First-principles data

FeNbN (space group P4/nmm, no. 129) / r2SCAN / nearest-neighbour bond length d(Fe–N): 2.05 Å / nearest-neighbour bond length d(Nb–N): 2.17 Å
Eu(OH)2I (space group P21/m, no. 11) / r2SCAN+rVV10 / nearest-neighbour bond length d(O–H): 0.97 Å / nearest-neighbour bond length d(Eu–O): 2.38 Å / nearest-neighbour bond length d(H–I): 2.82 Å
Hf5Sn3S (space group P63/mcm) / r2SCAN / nearest-neighbour bond length d(Hf–S): 2.61 Å / nearest-neighbour bond length d(Hf–Sn): 2.93 Å / distance between nearest hafnium atoms: 2.95 Å
La4CoCd (space group F-43m, no. 216) / r2SCAN / nearest-neighbour bond length d(La–Co): 2.86 Å / distance between nearest cadmium atoms: 3.09 Å / nearest-neighbour bond length d(La–Cd): 3.44 Å